Calculated properties

Task: estimate the r2SCAN result for V₂RuB₂ in P4/mbm.
Answer: resistivity times mean free path along worst axis 10.7 ×10⁻¹⁶ Ω m² and spin polarisation of current -23 %

Q: What does HSE06 give for MgGa₂Br₂Cl₆ in P3̄?
A: The calculated band gap is 4.59 eV.

Q: What does r2SCAN give for α-Ti₃SiC₂?
A: The bulk modulus is 193 GPa.
Experimentally, it has a bulk modulus of 206 GPa (MAX phase).

Task: estimate the r2SCAN result for LaCuAl₅ in P4/mmm.
Answer: mean Bader charge (La) 0.88 e, mean Bader charge (Cu) -2.19 e and mean Bader charge (Al) 0.26 e

Task: estimate the r2SCAN+rVV10 result for K₄PaPu₃Te₈ in R3̄m.
Answer: magnetisation 0.34 T and spin polarisation at Fermi level 100 %

Task: estimate the r2SCAN+rVV10 result for YZrTe3 in C2/m.
Answer: field gradient Vzz (Y) 1.73 ×10²¹ V/m², field gradient's asymmetry (Y) 0.83, field gradient Vzz (Zr) 1.74 ×10²¹ V/m², field gradient's asymmetry (Zr) 0.69, quadrupole coupling size (Zr) 7.40 MHz and highest NQR line (Zr) 2.06 MHz

Task: estimate the r2SCAN+rVV10 result for Tl₃BiSn₂Te₆ in C2/m.
Answer: resistivity times mean free path along worst axis 35.1 ×10⁻¹⁶ Ω m²

Q: What does r2SCAN give for Zr2VAu in P4/mmm?
A: The sizes of spin moments (with spin-orbit coupling, Zr) is 0.18 μB and the sizes of spin moments (with spin-orbit coupling, V) is 1.96 μB.

Q: What does r2SCAN give for Cu₂Ag₈In in C2/m?
A: The mean Bader basin volume (Cu) is 13.2 Å³, the mean Bader basin volume (Ag) is 17.4 Å³ and the mean Bader basin volume (In) is 17.9 Å³.

Task: estimate the r2SCAN result for La3RhGa2 in Pnma.
Answer: resistivity times mean free path along worst axis 68.2 ×10⁻¹⁶ Ω m²

Task: estimate the r2SCAN+U result for Ag₃Ni₃PtO₈ in C2/m.
Answer: electrons per atom (filled shells, Ag 4d) 9.7, band centre from the Fermi level (filled shells, Ag 4d) -3.37 eV, electrons per atom (filled shells, Ni 3d) 8.1, band centre from the Fermi level (filled shells, Ni 3d) -3.37 eV, electrons per atom (filled shells, Pt 5d) 7.5 and band centre from the Fermi level (filled shells, Pt 5d) -4.11 eV

Task: estimate the r2SCAN result for Sc₂RhAl₃ in P6₃/mmc.
Answer: permittivity at 633 nm (ε1) -2.5 and permittivity at 633 nm (ε2) 22